Simulation summary

According to RPBE on r2SCAN+rVV10 geometries, (0001)-oriented wurtzite Al₀.₆₇Sc₀.₃₃N between shorted (111)-oriented platinum electrodes (8 cation planes thick, ordered alloy with zigzag chains of the rarer cation, fcc Pt strained to fit the film, abrupt single-domain model, polarized from bottom to top, with one added H atom in the layer of cation plane 7 from the bottom, one per 55 Å², neutral cell) (remark: not checked against measurements) has an E_f of the added H vs. H₂ at 0 K (uncorrected) of 0.43 eV.